## CoPt7 (Fm-3m)
r²SCAN results
bulk modulus: 257 GPa

## CuIn2Co2 (R3m, rhombohedral)
PBEsol results
remark: doubtful
magnetic moment: 0.4 μB/atom